Formula & Symmetry & Case & Theory & Remark & Maximum zone-center phonon frequency (no LO-TO splitting) [cm^-1] \\
\hline
Al1 In1 N2 & P3m1 & biaxial ε$_{∥}$ = +0.75%, (0001) plane & LDA & without LO-TO splitting & 715 \\
Cl1 Ni2 P1 & P$\bar{4}$m2 & - & PBE & without LO-TO splitting & 472 \\